Calculated properties

AuI4KO12 (space group #1) by r2SCAN -> principal component of the electric field gradient at the potassium site -1.84 ×10²¹ V/m², quadrupole asymmetry parameter for potassium 0.92, K NQCC (absolute value) 2.69 MHz, highest nuclear quadrupole resonance frequency of potassium 1.52 MHz
magnesium manganese bromide (MgMn3Br8) (space group #166) by r²SCAN+U+rVV10 -> Mn NQCC (absolute value) 2.92 MHz, highest nuclear quadrupole resonance frequency of manganese 0.864 MHz